Cu3 Ni3 Sn2 (Pmm2), (001) biaxial strain, ε = +1.2%; GGA-PBE; theoretical Eg: 0.0 eV
In1 Sc1 Se2 Te1 (R3m); GW (G0W0 from PBE); theoretical Eg: 0.8 eV
Hf1 S2 Se2 Sn1, two-dimensional (2D) nanosheet, +3% in-plane uniaxial strain perpendicular to the shortest lattice vector; HSE06 hybrid DFT; theoretical Eg: 0.2 eV
O2 Sb1 (P4_2/mnm); PW91; theoretical Eg: 0.0 eV; vs experimental value: O2 Sb1 (phase not stated): optical gap = 2.95 eV (UV spectroscopy)
Sn2S3Se (Imm2), +2.4% uniaxial strain along [100], other dimensions held; GGA-PBEsol; theoretical Eg: 0.8 eV
MgZnTe2 (P3m1), -0.8% biaxial strain in the (0001) plane; GLLB-SC; theoretical Eg: 2.3 eV
Hf1 O8 Si1 Zr2 (I-4m2); GGA-PBE; theoretical Eg: 4.1 eV
ordered Zr0.5Ti0.5TaIr2Si2 (Pm), (001) biaxial strain, ε = -3%; GGA-PBE; theoretical Eg: 0.0 eV